DFT results

At the DFT-HSE06 level, a single O vacancy in the near-interface region of an amorphous Al2O3/(-201)-oriented β-Ga2O3 structure (distance to interface 1 = 5.0 Å, in a-Al2O3, Al coordination number 3) (remark: one site in one model; one charge is only metastable; a lower structure may be missing; this method missed its lab check; includes rebonding) shows a vertical level above valence band of β-Ga2O3 (charge +1 to +2) of 2.69 eV, an energy gained by relaxing the defect in charge state +2 from the geometry of charge state +1 of 2.30 eV and a configuration-coordinate difference ΔQ between the +2 and +1 charge states of 5.3 amu^½ Å.